First-principles data

| crystal | symmetry | system | functional | remark | result |
|---|---|---|---|---|---|
| B3 Ru2 | P63/mmc | biaxially strained by +2% in the (11-20) plane | PBEsol+DMFT | - | maximum long-time d-shell magnetic moment in the paramagnetic phase 0.065 μB; highest instantaneous on-site magnetic moment of the d electrons 1.520 μB; quasiparticle mass enhancement factor m*/m_b 1.124 |
| Nb2InO6 | C2/m | at 8 GPa | PBEsol+DMFT | - | maximum long-time d-shell magnetic moment in the paramagnetic phase 0.234 μB; highest instantaneous on-site magnetic moment of the d electrons 1.406 μB; quasiparticle mass enhancement factor m*/m_b 1.241 |
| Al3 Cr4 Ta1 | P4/mmm | - | PBEsol+DMFT | - | maximum long-time d-shell magnetic moment in the paramagnetic phase 3.049 μB; highest instantaneous on-site magnetic moment of the d electrons 3.395 μB |
| Co2Ga2Se5 | P-3m1 | at 3 GPa | PBEsol+DMFT | - | maximum long-time d-shell magnetic moment in the paramagnetic phase 0.870 μB; highest instantaneous on-site magnetic moment of the d electrons 1.556 μB; quasiparticle mass enhancement factor m*/m_b 3.224 |
| Co3 Ir1 | Pm-3m | with the lattice vectors of IrPd3 | PBEsol+DMFT | - | maximum long-time d-shell magnetic moment in the paramagnetic phase 1.640 μB; highest instantaneous on-site magnetic moment of the d electrons 1.941 μB; quasiparticle mass enhancement factor m*/m_b 6.344 |
| VSnSe3Te | C2/m | on the lattice of VPtSe3Te | PBEsol+DMFT | - | maximum long-time d-shell magnetic moment in the paramagnetic phase 1.042 μB; highest instantaneous on-site magnetic moment of the d electrons 2.100 μB; quasiparticle mass enhancement factor m*/m_b 1.805 |
| Fe2 Ni3 Pt5 | C2/m | - | PBEsol+DMFT | - | maximum long-time d-shell magnetic moment in the paramagnetic phase 2.650 μB; highest instantaneous on-site magnetic moment of the d electrons 2.853 μB |
| Hf3 Ni1 O1 | Cmcm | - | PBEsol+DMFT | - | maximum long-time d-shell magnetic moment in the paramagnetic phase 0.036 μB; highest instantaneous on-site magnetic moment of the d electrons 1.064 μB; quasiparticle mass enhancement factor m*/m_b 1.051 |
| As2 Cr3 O8 | P-1 | - | PBEsol+DMFT | not the ground state | maximum long-time d-shell magnetic moment in the paramagnetic phase 3.911 μB; highest instantaneous on-site magnetic moment of the d electrons 3.962 μB |
| Co2 Ge1 Pd1 Si2 | P4/mmm | at 3 gigapascals | PBEsol+DMFT | - | maximum long-time d-shell magnetic moment in the paramagnetic phase 0.295 μB; highest instantaneous on-site magnetic moment of the d electrons 1.339 μB; quasiparticle mass enhancement factor m*/m_b 1.509 |
| Co2 Fe1 Pb1 | Fm-3m | - | PBEsol+DMFT | - | maximum long-time d-shell magnetic moment in the paramagnetic phase 2.680 μB; highest instantaneous on-site magnetic moment of the d electrons 2.832 μB |
| Ba1 P2 Ti1 | P4/nmm | - | PBEsol+DMFT | - | maximum long-time d-shell magnetic moment in the paramagnetic phase 0.000 μB; highest instantaneous on-site magnetic moment of the d electrons 1.550 μB; quasiparticle mass enhancement factor m*/m_b 1.028 |